- Ge₅SiN₈ in I-4, #82: SevenNet-l3i5+D3(BJ) (machine-learned potential) heat of formation -0.32 eV/atom
- K₂PtC₂ in P-3m1, #164, +1% strain applied along the [11-20] axis: r2SCAN (remark: doubtful) electron band mass 0.26 m0
- AgCuIn in P3m1, #156: PBEsol density of states within about 0.2 eV of the Fermi energy 0.315 states/eV per atom
- Ga5AlP4As2 in P3m1, -1.6% uniaxial strain along [11-20]: PBE mean transverse normal strain 0.323 %